RPBE//rev-vdW-DF2 gives CH₂CO* + O* → CHCO* + OH* on Pt(111) an E_TS − E_IS, with the reactants adsorbed separately as the initial state of 1.28 eV.
r²SCAN+rVV10//rev-vdW-DF2 gives the reaction Rh(acac)* + H* → Rh* + Hacac* on Al/Rh-terminated RhAl(110) (Hacac: acetylacetone (enol), acac: acetylacetonate) (remark: the same calculation in rev-vdW-DF2 missed its lab check; a much lower path may exist; an earlier saddle may be higher) an E_TS − E_IS, with the reactants adsorbed separately as the initial state of 2.06 eV.
RPBE//rev-vdW-DF2 gives the reaction CH3CH* + O* → CH2CH* + OH* on Ir(111) an E_TS − E_IS, with the reactants adsorbed separately as the initial state of 1.09 eV.
r²SCAN+rVV10//rev-vdW-DF2 gives the reaction MoCp2Cl2* + O* → Mo(cyclo[CCHCHCHCH])CpCl2* + OH* on Mo(110) (remark: the same calculation in rev-vdW-DF2 missed its lab check; the path may rise further; the barrier may be far too high, as the path may not begin at the reactant's lowest pose; only an estimate, as no saddle converged; further bonds break past the saddle) an E_TS − E_IS, with the reactants adsorbed separately as the initial state of 0.71 eV.
r²SCAN+rVV10//rev-vdW-DF2 predicts that the reaction of adsorbed hfac with adsorbed N₂H₄ to give adsorbed Hhfac and adsorbed NH₂NH on Rh(111) (Hhfac: hexafluoroacetylacetone (enol), hfac: hexafluoroacetylacetonate) (remark: the same calculation in rev-vdW-DF2 missed its lab check; the saddle has no imaginary mode on a rigid slab; a lower minimum lies just before the saddle; the slab's lower magnetic state isn't used; the top lies below the separated reactants or products) has an E_TS − E_IS, with the reactants adsorbed separately as the initial state of -0.11 eV.
RPBE//rev-vdW-DF2 predicts that the reaction TiCpCl3* + H* → TiCpCl2* + HCl* on Al-terminated γ-TiAl(110) (remark: may include the slab's own magnetism; probably too high; only an estimate, as no saddle converged) has an E_TS − E_IS, with the reactants adsorbed separately as the initial state of 1.13 eV.
optB88-vdW//rev-vdW-DF2 gives the reaction Si2H6* + Cl* → SiH3SiH2* + HCl* on Si-terminated C54-TiSi2(111) (remark: the same calculation in rev-vdW-DF2 missed its lab check; only an estimate, as no saddle converged) an E_TS − E_IS, with the reactants adsorbed separately as the initial state of 1.06 eV.
optB88-vdW//rev-vdW-DF2 gives the reaction Mo(N(CH3)2)* + H* → Mo* + HN(CH3)2* on Mo/N-terminated β-Mo2N(001) (remark: the same calculation in rev-vdW-DF2 missed its lab check; the saddle is only one stage's, and another may be higher; DFT didn't follow the whole path) an E_TS − E_IS, with the reactants adsorbed separately as the initial state of 1.28 eV.
rev-vdW-DF2 gives the reaction WCl5* + BH2* → WCl4* + BH2Cl* on W(110) (remark: this method missed its lab check; only an estimate, as no saddle converged) an E_TS − E_IS, with the reactants adsorbed separately as the initial state of 0.13 eV.
rev-vdW-DF2 predicts that the reaction RuHF4* + H* → RuF4* + H2* on Ru(0001) (remark: this method missed its lab check; a much lower path may exist; DFT didn't follow the whole path) has an E_TS − E_IS, with the reactants adsorbed separately as the initial state of 1.22 eV.
r²SCAN+rVV10//rev-vdW-DF2 predicts that H₂* + Cl* → HCl* + H* on the Si-terminated PtSi(011) surface (b < a < c) (remark: the same calculation in rev-vdW-DF2 missed its lab check) has an E_TS − E_IS, with the reactants adsorbed separately as the initial state of 1.09 eV.
optB88-vdW//rev-vdW-DF2 gives the reaction MoBr4* + Si* → MoBr3* + SiBr* on Mo/Si-terminated tetragonal MoSi2(110) (remark: the same calculation in rev-vdW-DF2 missed its lab check) an E_TS − E_IS, with the reactants adsorbed separately as the initial state of 1.05 eV.